Calculations on K in No. 229 ((001) biaxial strain, ε = -1%) with r²SCAN+rVV10 yield a calculated bandgap of 0.00 eV. Experiment gives unstrained K (bcc, Im-3m) a band gap of 0 eV (a metal, no gap). Calculations on Al2S2Te in C2/m with PET-MAD-S 1.6+D3(BJ) (machine-learned potential) yield a bulk modulus of 29 GPa. With SCAN0, we obtain for Ga2NAs in P-4m2 (+4.5% shear strain between [110] and [001]) a calculated smallest direct gap of 1.375 eV. Calculations on F7LuRbY in No. 38 with r²SCAN+D3(BJ) yield a static k value of 8.2.